Computed values

| formula | symmetry | system | theory | DOS mass of holes mdh from G0W0 quasiparticle bands [m_0] |
|---|---|---|---|---|
| Ga2GeSe | I-42d | - | G0W0@r2SCAN, with spin-orbit coupling where it matters, at 300 K | 0.75 |
| AgMg2GaS4 | I-42m | - | G0W0@r2SCAN, with spin-orbit coupling where it matters, at 300 K | 5.59 |
| rhombohedral LaGaO3 | - | - | G0W0@r2SCAN, with spin-orbit coupling where it matters, at 300 K | 7.07 |
| Ag3InGa2Se6 | I-4 | - | G0W0@r2SCAN, with spin-orbit coupling where it matters, at 300 K | 0.60 |
| Zr3SnO8 | P1 | start: r²SCAN, carriers: holes | G0W0@r2SCAN, with spin-orbit coupling where it matters, at 300 K | 5.87 |
| langasite-type Ba3Ga3NbSi2O14 | - | - | G0W0@r2SCAN, with spin-orbit coupling where it matters, at 300 K | 6.43 |
| Ag2HgGeTe2Se2 | C2 | start: r²SCAN, carriers: holes | G0W0@r2SCAN, with spin-orbit coupling where it matters, at 300 K | 0.44 |
| β-LuBO3 | - | - | G0W0@r2SCAN, with spin-orbit coupling where it matters, at 300 K | 5.09 |